DFT-r2SCAN run on Mo (molybdenum) (Im-3m), Ti_Mo-N_i pair, cell with 108 lattice sites, defect–defect distance 2.15 Å, 4 bridging host atoms, N 5-fold coordinated to Mo finished: shortest N-Mo interatomic distance = 1.93 Å